{"compound": "4H-SiC", "space_group": "P6_3mc, No. 186", "system": "As on the Si site adjacent to Be on the Si site, 4H polytype, charge 0, spin 1/2, on the hexagonal site of Si and the quasi-cubic site of Si, about C1 symmetry, nucleus: Si with 4 C at 1.86 to 1.90 Å, 1.86 Å from the atom with the most spin, the 3rd highest in isotropic coupling's size of 3 such", "method": "PBEsol on HSE06 geometries", "remark": "the isotropic part lacks core polarization", "²⁹Si a_iso [MHz]": 16.4, "²⁹Si anisotropic HFCC A_aniso (A∥ = A_iso + 2A_aniso) [MHz]": 0.13}